First-principles data

[PBEsol on r2SCAN geometries] amorphous Ir₄₅Ta₅₅ with one Ta atom replaced by Pt, site-averaged (remark: not checked against measurements; a learned potential made the glass; only 2 sites gave a value): substitution energy (against bulk Pt and bulk Ta) = -0.51 eV